compound, space group, case, theory, remark, result
polar Pca2₁ Hf0.5Zr0.5O2 with anion-site N at 3.12% and charge-compensating O vacancies at 1.56% of the O sites, -, "biaxially strained (+2%) (111) film, single Hf16Zr16O61N2 SQS, coherent polarization reversal, O-crossing path through Pbcm (cation planes traversed)", DFT (LDA), not checked against measurements, "switching barrier E_b 178.4 meV per formula unit; total energy change on polarization reversal with the dopant configuration frozen 10.7 meV per formula unit; c-axis spontaneous polarization, half the polarization change on switching 69.8 μC/cm2"
InAl3P4, P-43m, "iridium atom occupying an indium lattice site, ordered phase of the alloy", DFT (r2SCAN), -, iridium Bader net charge at a total defect charge of +2 -0.13 e; iridium Bader net charge at a total defect charge of +1 -0.12 e
"Cl-atom-loss DEA pathway of gaseous LaCl3(py), e⁻ + LaCl3(py) → LaCl2(py)⁻ + Cl", -, py: pyridine, ωB97M-V//ωB97X-D3(BJ), not checked against measurements, thermochemical threshold at 0 K 3.17 eV
reaction Ru(CH2CHCHCH2)(PhEt)* → Ru(cyclo[C(CHCH3)CHCHCHCHCH])(CH2CHCHCH2)* + H* on Ru(0001) precovered with 1.3 PhEt per nm², -, "1.59 nm² cell, PhEt: ethylbenzene", r²SCAN+rVV10//rev-vdW-DF2, "the same calculation in rev-vdW-DF2 missed its lab check on clean surfaces' barriers; an adsorbate's ring lies on the surface, and has nearly left its metal", energy barrier for the surface reaction from the adsorbed initial state 0.44 eV
amorphous In-Ga-Zn oxide (In:Ga:Zn = 2:1:3), -, "O atom (bonded to 1 In and 3 Zn; 3.50 Å from the defect) at an O vacancy (charge +2; the missing O was bonded to 2 Ga and 2 Zn; nearest metals Ga at 1.9 Å, Zn at 2.4 Å, Ga at 2.4 Å, Zn at 2.5 Å and Zn at 3.6 Å)", DFT (r2SCAN), "not checked against measurements; a learned potential made the glass; includes a lasting rearrangement of the glass; without the cell's charged background, about 0.2 eV higher per unit of positive charge; with the core hole its sign may differ", initial-state O 1s core-level binding energy shift relative to the O average in the defect-free film 0.19 eV; change in the atom's initial-state O 1s binding energy on introducing the defect 0.02 eV
diamond-cubic Ge, Fd-3m, "lattice vacancy complexed with a hydrogen interstitial defect, at the measured lattice, charge 0, spin 1/2, about Cs symmetry, nucleus: Ge with 4 Ge at 2.45 to 2.47 Å, 4.17 Å from the atom with the most spin, mean of 2 alike", hybrid DFT (HSE06), probably depends on the cell's size; sensitive to the k-mesh, site spin magnetisation (Voronoi-cell integration) 0.039 electrons; N_s↑ − N_s↓ in the atom's PAW sphere 0.002 electrons; p-projected spin magnetization within the atom's PAW sphere 0.022 electrons; d-orbital spin population in the atom's PAW sphere 0.001 electrons
aqueous oxidation of the Si-H bond of Si-H on the dimer of a nine-atom cage cut from Si(100) and capped with H (a cluster model of silicon) by H2O2 with HCl, -, "3 more explicit waters, c(etchant) = 1 mol/L, etchant preassembled, oxidation in one step", ωB97M-V/SMD//B3LYP-D4, this method missed its lab check, reactant complex (RC) electronic energy relative to infinitely separated reactants -30.3 kJ/mol; ΔE_el(separated reactants → product complex) -452.2 kJ/mol
amorphous In-Zn oxide (In:Zn = 1:3), -, "Zn atom (bonded to 5 O; 3.48 Å from the defect) at an O vacancy with one H 2.5 Å away (charge -1; as H on metal; the missing O was bonded to 1 In and 3 Zn; the metals nearest to the vacant site are Zn at 1.5 Å, Zn at 1.7 Å, In at 2.1 Å, Zn at 2.1 Å and Zn at 3.1 Å)", DFT (r2SCAN), "such values missed their lab check; a learned potential made the glass; it may ionize in a larger cell; metals trap two of the electrons, and in HSE06 such forms are almost never as stable as charge +1; the sign means little, as η is near 1", zinc-67 quadrupolar coupling C_Q 14.0 MHz; electric field gradient asymmetry parameter 0.99
a shorted capacitor of polar (Pca21) Hf0.5Zr0.5O2 (111) between Pt(111) electrodes, -, "6 cation planes thick, ordered alloy, fcc Pt strained to fit the film, abrupt single-domain model, polarization counted from cubic fluorite, with 1/2 O removed and 1/2 N added for each outermost cation at its top interface", TASK on r²SCAN+rVV10 geometries, "not checked against measurements; an electrode reconstructed; such voltages were far off in lab checks, mostly with the wrong sign", "built-in bias V_bi (TE minus BE electron barrier, D = 0) -0.27 V"
bixbyite In2O3, -, "silicon atom occupying an indium lattice site complexed with a zinc atom occupying an indium lattice site, defect charge +1, S = 1/2, In positions (6 × O, d_avg = 2.19 Å) and (6 × O, d_avg = 2.19 Å), ~C1 point symmetry", hybrid DFT (HSE06), "a lower, rearranged state exists", N↑ − N↓ summed over all In atoms -0.02 electrons; N↑ − N↓ summed over all O atoms 1.03 electrons; N↑ − N↓ summed over all Si atoms -0.01 electrons; N↑ − N↓ summed over all Zn atoms 0.00 electrons
amorphous In-Zn oxide (In:Zn = 1:2), -, "Zn atom (bonded to 4 O; 2.83 Å from the defect) at an O vacancy (charge 0; the missing O was bonded to 1 In and 3 Zn; nearest metals Zn at 1.6 Å, In at 1.6 Å, Zn at 2.2 Å, Zn at 2.8 Å and In at 3.3 Å)", DFT (r2SCAN), such values missed their lab check; a learned potential made the glass; it may ionize in a larger cell, zinc-67 quadrupolar coupling C_Q 25.9 MHz; electric field gradient asymmetry parameter 0.49
zinc-blende GaP, F-43m, "Au on Ga's site, charge -1, spin 1/2, about Cs symmetry, nucleus: P with 4 Ga at 2.36 to 2.38 Å, 7.69 Å from the atom with the most spin, mean of 2 alike", r²SCAN on HSE06 geometries, -, site spin magnetisation (Voronoi-cell integration) 0.025 electrons
Pt2/Rh(111), -, "lowest total energy among the structures sampled, no cluster-surface reaction", r²SCAN+rVV10, this method missed its lab check; the slab's magnetism may be an artefact, "E_b/n relative to isolated adatoms (positive = attractive) 0.21 eV; detachment energy of one atom to an isolated adatom 0.42 eV; energy per metal atom referenced to the bulk phase of the metal 0.95 eV; cohesive energy per atom of the adsorbed cluster, including its bonding to the surface, vs. free atoms (positive = bound) 5.16 eV"
amorphous Ga-Zn mixed oxide with a molar Ga-to-Zn ratio of 1:2, -, "Ga atom (neighbours O at 1.84, 1.86 and 1.87 Å; H at 1.66 Å; nearest metal Zn at 2.71 Å; 1.66 Å from the defect) at an O vacancy holding one H (charge +1; as H on metal; the missing O was bonded to 1 Ga and 2 Zn; nearest metals Ga at 1.7 Å, Zn at 1.9 Å, Zn at 3.3 Å, Zn at 3.3 Å and Ga at 3.3 Å)", DFT (r2SCAN), "not checked against measurements; a learned potential made the glass; without the cell's charged background, about 0.2 eV higher per unit of positive charge; with the core hole its sign may differ", initial-state Ga 1s core-level binding energy shift relative to the Ga average in the defect-free film 0.87 eV; change in the atom's initial-state Ga 1s binding energy on introducing the defect 0.73 eV
pseudomorphic Al0.25Ga0.75N on GaN(0001), -, "N vacancy (charge +1; 4.2 Å into the GaN from the interface at the Ga face (0001) of GaN; nearest its centre are Ga at 2.0 Å, Ga at 2.0 Å and Ga at 2.0 Å) in a stack", PBEsol on HSE06 geometries, atoms' shifts narrowly missed their lab check; one small model of the interface; the alloy is an ordered stand-in, "defect-induced Ga 2p XPS binding energy shift in the initial-state approximation, averaged over the 3 atoms forming the lower-valued of 2 sets located 2.0 Å from the center of the defect 0.90 eV; defect-induced initial-state Ga 2p binding-energy shift for one atom 2.0 Å from the defect center (higher-valued of 2 site types at that distance) 0.97 eV; defect-induced N 1s XPS binding energy shift in the initial-state approximation, averaged over the 9 atoms forming the lower-valued of 2 sets located 3.2 Å from the center of the defect 0.48 eV; defect-induced N 1s core-level binding energy shift (initial-state approximation, mean of 3 atoms at 3.2 Å from the defect centre, higher-valued of 2 groups there) 0.53 eV; initial-state contribution to the defect-induced Ga 2p binding-energy shift of an atom 3.2 Å from the defect's center 0.31 eV"
Zn4SeS3, P-43m, "B on S's site, an ordered alloy", DD-RSH-CAM, this charge state isn't settled, "shortest B–S bond length, q = +5 1.81 angstrom; off-center displacement of B (charge state +5) 2.85 angstrom; shortest B–S bond length, q = +3 1.83 angstrom; off-center displacement of B (charge state +3) 2.37 angstrom; shortest B–Zn bond length, q = 0 2.18 angstrom; off-center displacement of B (charge state 0) 0.09 angstrom"
"a-Si2N2O (1.7 NH2 nm⁻², 3.4 OH nm⁻², 3.4 NH nm⁻²)", -, "etch step (*NH)(*O)SiF2 + HF(g) + HF(g) → (*NH)SiF3 + *OH + HF(g) (HF breaking the Si-O back bond, with a second HF as the proton's relay; once the site has reacted with 1 HF), reactive Si, pre-reaction bond lengths F 1.58, F 1.60, O 1.62, N 1.68 Å, 1.62 Å bond broken, 1.18 nm² supercell", HSE06-D3(BJ)//r²SCAN+rVV10, "r2SCAN+rVV10 missed its lab check on barriers; a higher saddle may lie on the way; its edge-sharing tetrahedra may be unusually reactive; one patch of a glass that a learned potential made; one site of one small amorphous model; the saddle covers only a later part of the step; the saddle covers only part of the step; the surface is metastable, as it has a lower form", reverse barrier from the adsorbed products 1.34 eV
clean GaAs(110) surface after addition of 1.5 Cl/nm², -, "recoil ejection of Cl from the surface, outward normal impulse on an outermost chlorine atom bound to 1 surface gallium atom, recoil energy 4.538 eV, one trajectory in a 1.35 nm² simulation cell at 0 K", r²SCAN molecular dynamics, -, height gained by the chlorine atom after 10.45 fs 0.51 angstrom; height gained by the chlorine atom after 22.91 fs 1.04 angstrom; height gained by the chlorine atom after 37.57 fs 1.56 angstrom; height gained by the chlorine atom after 55.09 fs 2.08 angstrom; height gained by the chlorine atom after 72.19 fs 2.50 angstrom; height gained by the chlorine atom after 99.52 fs 3.08 angstrom
amorphous TiSi2O6 network, -, "one NO molecule, lowest-energy interstitial site of one cell, centre 2.58 Å from the nearest pristine host atom, shortest contact with the host N···Ti 2.45 Å, static configuration", r²SCAN+rVV10, a learned potential made the glass; the search can miss sites where the gas takes an electron or reacts, molecular Bader charge -0.01 e; fraction of the free-molecule spin retained on the molecule 0.92; bond distance within the molecule 1.160 angstrom; largest atomic displacement u_max (glass atoms only) 0.14 angstrom; energy cost of deforming the glass 0.11 eV
subsurface interstitial O under the ferromagnetic Ni(100) surface, -, "1.8 O atoms/nm², most stable site 2.15 to 4.3 Å deep", rev-vdW-DF2, this method missed its lab check on pure metals, ΔE_abs of O vs. gas-phase H2O − H2 (negative = exothermic) 2.58 eV; E_rel with respect to O_ads 3.01 eV
Zn0.67Mg0.33O in the wurtzite structure with 4.17% of its O atoms removed without charge compensation, -, "0 GPa, one Zn32Mg16O46 quasirandom supercell, spatially uniform +P to −P switching through P6_3/mmc", r²SCAN+rVV10, this method missed its lab check; real films switch at far lower fields, "intrinsic coercive field from the maximum slope of the switching path, forward 11.1 MV/cm; intrinsic coercive field for backward switching, from the steepest slope of the energy path 11.2 MV/cm"
zircon-type HfSiO4, -, "fluorine atom occupying an oxygen lattice site complexed with a vacancy on the oxygen sublattice, charge -2, spin 1/2, about Cs symmetry, nucleus: Hf with 6 O at 2.09 to 2.33 Å and 1 F at 2.23 Å, 3.4 Å from the atom with the most spin", r²SCAN on HSE06 geometries, -, site spin magnetisation (Voronoi-cell integration) 0.025 electrons
SiClOCH3* → SiOCH3* + Cl* step on ZrSi2(021) with Si termination and axes c < a < b, -, -, harmonic transition-state theory on r²SCAN+rVV10//rev-vdW-DF2, the same calculation in rev-vdW-DF2 missed its lab check on barriers, "decadic logarithm of the forward rate coefficient in s⁻¹ at 200 °C 6.3; decadic logarithm of the forward rate coefficient in s⁻¹ at 300 °C 7.4; decadic logarithm of the forward rate coefficient in s⁻¹ at 400 °C 8.2; log10 of the reverse rate constant in s⁻¹ at 300 °C, per site at unit coverages 1.0"
rutile TiO2, -, "technetium atom occupying a titanium lattice site, spin-1 center in the +1 charge state, symmetry close to C2", hybrid DFT (HSE06), -, N↑ − N↓ summed over all O atoms 0.35 electrons; N↑ − N↓ summed over all Tc atoms 1.56 electrons; N↑ − N↓ summed over all Ti atoms 0.10 electrons
LaF3 (0001) surface, -, "ligand transfer F* + ZrCl4 → Cl* + ZrFCl3, which hands Cl to a top La atom (originally bonded to 9 F), simulation cell with a 1.33 nm² cross-section parallel to the surface", ωB97M-V//r²SCAN+rVV10, r2SCAN+rVV10 missed its lab check on barriers; a higher saddle may lie on the way; a lower path may exist, "intrinsic activation energy (relative to the adsorbed reactant) 0.59 eV; E_TS − E_separated reactants -1.64 eV; reverse barrier from the adsorbed products 0.64 eV; effective activation energy E_a,eff (largest uphill climb from any state to a later one, desorption included) 1.84 eV"
β-Ga2O3, C2/m, "N on O's site next to S on O's site, charge 0, spin 1/2, on the O site with 3 Ga at a mean 1.91 Å and the O site with 3 Ga at a mean 1.87 Å, about C1 symmetry", r²SCAN on HSE06 geometries, this charge is never the stable one, N↑ − N↓ summed over all Ga atoms -0.02 electrons; N↑ − N↓ summed over all N atoms 0.85 electrons; N↑ − N↓ summed over all O atoms 0.14 electrons; N↑ − N↓ summed over all S atoms 0.03 electrons
elementary step SiHCl3* → SiCl3* + H* on the Si-terminated (10-12) surface of NbSi2 at a preadsorbed Si coverage of 13.7 nm⁻², -, 1.53 nm² of surface per periodic cell, r²SCAN+rVV10//rev-vdW-DF2, the same calculation in rev-vdW-DF2 missed its lab check on clean surfaces' barriers; the layer has a lower arrangement that the search missed; the surface itself rearranges; the clean surface's value is doubtful, "ΔE_a,app (covered − clean), with gas-phase reference states 0.48 eV"
pristine Mo(110), -, "C atom (bonded to 3 H and N; one of 8 alike) of intact adsorbed Ti(NMe2)4, adsorption density 0.89 nm⁻²", PBEsol ΔSCF on r²SCAN+rVV10 geometries, "not checked against measurements; the hole is probably overscreened in this small cell; a charge-transfer final state, so the main line may lie higher", "core-level C 1s binding-energy shift (relative to C bonded to 3 H and N in gaseous Ti(NMe2)4, a mean over 8 such atoms, after adding the adsorbate-free surface's work function) 0.12 eV"
hydrogenated a-SiC containing 42 atom % H (Si40C44H60 supercell), -, "reaction Si-Si + H2S → Si-SH + H-Si of one molecule with one Si-Si bond, Si–Si bond length 2.47 Å (typical), attacked Si with 3 C and 1 Si neighbours, leaving Si with 3 C and 1 Si neighbours at 101°, 110° and 119° to the bond, molecule beside the bond before reacting", r²SCAN+rVV10, the glass is a bond-switching model, r(Si_attacked···Si_leaving) 2.61 angstrom; distance between the attacked Si and the S of the molecule 2.45 angstrom; S(molecule)–H(transferred) distance 1.37 angstrom; internuclear distance r from the migrating H to the leaving-group Si 4.06 angstrom
SiBr2N(CH3)2 adsorbed on the (110) facet of tetragonal-phase MoSi2 terminated by molybdenum and silicon, -, -, rev-vdW-DF2, "this method missed its lab check; some starts fell apart, so it may be short-lived", "E_f vs. CH4(g), NH3(g), SiH4(g), HBr(g) and H2(g) -2.04 eV"
slab of hexagonal wurtzite ZnO(0001) in contact on both sides with the (0001) surface of short-circuited rhenium electrodes, -, "8 cation planes, hcp Re clamped to the film's in-plane lattice parameter, single-domain film", PBEsol with a finer k-mesh on r²SCAN+rVV10 geometries, "the same calculation in HSE06 missed its lab check; an interface reacted; a band edge is near the Fermi level in r2SCAN+rVV10, so carriers may spill into the film", Φ_n (P pointing away from the interface) -0.92 eV; electron SBH at the interface on the head side of the polarization vector -0.20 eV; p-type Schottky barrier with polarisation pointing away from the interface 1.63 eV; p-type SBH (polarization into the interface) 0.91 eV
bixbyite In2O3(001) capped with amorphous Al2O3, -, O atom (bonded to 2 Al at 1.83 to 1.85 Å and 2 In at 2.26 to 2.34 Å; 4.0 Å from the defect's centre; at the interface) at an O vacancy with 2 N in place of 2 O beside it (charge +4; 0.9 Å into the amorphous Al2O3 from the interface) in a stack, HSE06 ΔSCF, atoms' shifts narrowly missed their lab check; one small model of the interface; includes a wider rearrangement of the stack; atoms move off their sites, core-level O 1s binding-energy shift (relative to the mean line inside the bixbyite In2O3 without the defect) 1.49 eV